Y6PSe2S3 in C2/m was studied in DFT (r2SCAN), where its elastic constant (C46) equals 27.9 GPa. Within DFT (r2SCAN), CaMgIn intermetallic in Pnma is found to have an elastic constant (C11) of 50.3 GPa, an elastic constant (C12) of 33.0 GPa, an elastic constant (C13) of 19.1 GPa, an elastic constant (C22) of 65.4 GPa, an elastic constant (C23) of 33.0 GPa and an elastic constant (C33) of 59.6 GPa. Within DFT (r2SCAN), the holmium molybdenum carbide HoMoC2 in Pnma is found to have an elastic constant (C11) of 367 GPa, an elastic constant (C12) of 140 GPa, an elastic constant (C13) of 143 GPa, an elastic constant (C22) of 309 GPa, an elastic constant (C23) of 151 GPa and an elastic constant (C33) of 366 GPa. RbHB2P2O9 in P21/c was studied in DFT (r2SCAN), where its elastic constant (C11) equals 111 GPa, its elastic constant (C12) equals 7.6 GPa, its elastic constant (C13) equals 4.9 GPa, its elastic constant (C22) equals 67.7 GPa, its elastic constant (C23) equals 29.9 GPa and its elastic constant (C33) equals 70.7 GPa. the silver magnesium fluoride AgMgF6 in P-31c was studied in DFT (r2SCAN), where its elastic constant (C11) equals 65.5 GPa, its elastic constant (C12) equals 26.1 GPa, its elastic constant (C13) equals 35.6 GPa, its elastic constant (C33) equals 93.3 GPa, its elastic constant (C44) equals 41.1 GPa and its elastic constant (C15) equals -1.3 GPa. Within DFT (r2SCAN), Ta4Ir5Zn in P4/mmm is found to have an elastic constant (C11) of 390 GPa, an elastic constant (C12) of 198 GPa, an elastic constant (C13) of 218 GPa, an elastic constant (C33) of 400 GPa, an elastic constant (C44) of 136 GPa and an elastic constant (C66) of 72.2 GPa. Ni7Sn3 in C2/m was studied in DFT (r2SCAN), where its elastic constant (C46) equals 2.5 GPa. Sc2HfNiIr2Al3 in Amm2 was studied in DFT (r2SCAN), where its elastic constant (C44) equals 27.1 GPa, its elastic constant (C55) equals 86.1 GPa and its elastic constant (C66) equals 92.3 GPa. Within DFT (r2SCAN), the molybdenum nickel phosphide MoNiP8 in P-31c is found to have an elastic constant (C11) of 294 GPa, an elastic constant (C12) of 67.1 GPa, an elastic constant (C13) of 71.9 GPa, an elastic constant (C33) of 299 GPa, an elastic constant (C44) of 125 GPa and an elastic constant (C15) of 34.4 GPa. La2InSn2 in P4/mbm was studied in DFT (r2SCAN), where its elastic constant (C11) equals 66.2 GPa, its elastic constant (C12) equals 40.8 GPa, its elastic constant (C13) equals 43.8 GPa, its elastic constant (C33) equals 99.8 GPa, its elastic constant (C44) equals 43.0 GPa and its elastic constant (C66) equals 24.6 GPa. Within DFT (r2SCAN), CaY3Au2 intermetallic in Pmc21 is found to have an elastic constant (C11) of 93.1 GPa, an elastic constant (C12) of 49.9 GPa, an elastic constant (C13) of 43.6 GPa, an elastic constant (C22) of 98.5 GPa, an elastic constant (C23) of 49.9 GPa and an elastic constant (C33) of 73.7 GPa. Within r2SCAN+rVV10, Bi(N3)3 in P-1 is found to have an elastic constant (C24) of -3.6 GPa, an elastic constant (C25) of 0.0 GPa, an elastic constant (C26) of 8.4 GPa, an elastic constant (C34) of 10.4 GPa, an elastic constant (C35) of -12.4 GPa and an elastic constant (C36) of 2.8 GPa. half-Heusler ZrRuSb was studied in DFT (r2SCAN), where its elastic constant (C11) equals 230 GPa, its elastic constant (C12) equals 107 GPa and its elastic constant (C44) equals 42.7 GPa. CuC2NH2Br in P-1 was studied in r2SCAN+rVV10, where its elastic constant (C44) equals 17.3 GPa, its elastic constant (C55) equals 4.5 GPa, its elastic constant (C66) equals 8.5 GPa, its elastic constant (C14) equals 0.6 GPa, its elastic constant (C15) equals 0.4 GPa and its elastic constant (C16) equals -0.4 GPa. LaWON2 in P21/c was studied in DFT (r2SCAN), where its elastic constant (C46) equals -0.5 GPa. Within DFT (r2SCAN), NaNd(SO4)2 in P-1 is found to have an elastic constant (C45) of 6.1 GPa, an elastic constant (C46) of -0.6 GPa and an elastic constant (C56) of 3.4 GPa.